Crystal  Space group  System  Theory  Result  expt.
Heusler Co2MnGa  Fm-3m  -  DFT (PBEsol)  magnetic moment 1.02 μB per atom  saturation moment per atom 1.01 μB (cubic Heusler)
ScAuAl  P-62c  +0.8% biaxial strain in the (10-10) plane  DFT (PBEsol)  volume per atom 18.3 Å³/atom  -